Calculated properties

Crystal & Symmetry & System & Theory & Remark & Fraction of the ballistic conductance carried by surface states (more than 75% of their weight within 5 Å of the surface) [%] \\
\hline
Ti & P6$_3$/mmc, no. 194 & freestanding 3.94 nm thick membrane with (0001) surface orientation, made, 17-layer slab at 300 K, current in the [11-20] direction, from site projections within atomic spheres & DFT (r2SCAN) & magnetic here, unlike the bulk, perhaps spuriously; functionals differ widely on its moments & 4 \\